Simulation summary

Hf$_{2}$ZrN in P6$_{3}$/mmc was studied in r²SCAN, where its E$_{f}$ equals -0.96 eV per atom.

Mn$_{4}$RuAl$_{5}$ in P4/m was studied in r²SCAN, where its crystallographic density D$_{x}$ equals 5.46 g/cc, its decomposition energy ΔE$_{d}$ (compound minus competing phases) equals 57 meV per atom, its crystal binding energy relative to isolated atoms equals 4.09 eV per atom and its electronic DOS g(E$_{F}$) equals 0.49 per eV per atom.